Simulation summary

ZrTaV4 in I-4m2, no. 119; hybrid DFT (HSE06) (remark: doubtful: it includes the strain energy of another functional's geometry); energy relative to the Pmma order 20.59 meV/atom
ordered Al0.5In0.5 in Pmmn, no. 59; PET-OMAD-S (machine-learned potential); energy relative to the Pmma order -14.67 meV/atom